Computed values

## Al₄Ni (C2/m), under 10 GPa
PET-OMat-S (machine-learned potential) results
volume: 13.5 Å³ per atom

## Mo₃S₈Sn (P6̄m2)
GFN1-xTB (tight binding) results
remark: doubtful: it relaxed to a cell whose proportions differ from the given one's by over 8%
elastic constant C33: 98.88 GPa
elastic constant C44: 2.03 GPa

## MnV₃ (Cmmm), uniaxial strain ∥ [001]: -1.2%
r2SCAN meta-GGA results
average DOS within approximately ±0.2 eV of the Fermi level: 0.913 states/eV per atom

## GeSi5N8 (Pm), +1.5% biaxial strain in the (001) plane
HSE06@PBE results
theoretical band gap: 5.17 eV

## Hf₂Se₆Zr (P3̄1m)
PBE+D3(BJ) results
theoretical band gap: 0.17 eV

## SiGe (P63/mmc)
DFT-LDA results
Fermi-surface average of v_F: 11.69 10⁵ m/s

## AsBaNi₂Sb (I4mm), uniaxial strain ∥ [001]: +1.5%
DFT (PBEsol) results
average DOS within approximately ±0.2 eV of the Fermi level: 0.712 states/eV per atom
strain energy: 0.382 meV/atom
longitudinal stress in uniaxial tension (+) or compression (−): 0.341 GPa

## IrSiV (F4̄3m)
DFT-LDA results
lowest zone-center optical phonon frequency (negative if imaginary): 260.7 cm^-1

## ordered Sn₀.₅Ge₀.₂₅Si₀.₂₅O₂ (Cmm2), under biaxial strain of +2% in the (001) plane, other dimensions fixed
MACE-MPA-0 (machine-learned potential) results
strain energy: 9.695 meV/atom
average in-plane stress (tensile positive): 6.801 GPa

## As₂MgO₈Si (Amm2), uniaxial ε_[010] = +2%, ε_⊥ = 0
DFT-LDA results
theoretical band gap: 2.08 eV

## Hg₂Se₃Te₃Zn₄ (P3m1), +2.25% shear deformation between [112̄0] and [0001]
DFT (PBEsol) results
avg. NN distance r_NN: 2.536 angstrom
smallest first-neighbour distance of zinc: 2.432 angstrom
longest Zn bond length in the first coordination shell: 2.632 angstrom

## LaYN2 (P-6m2), at 5 GPa
DFT (PBEsol) results
lattice parameter a: 4.084 angstrom
unit-cell edge length c: 5.054 angstrom
ρ: 5.820 g/cm3
avg. NN distance r_NN: 2.358 angstrom
average nearest-neighbor distance at the 5-coordinate La site: 2.425 angstrom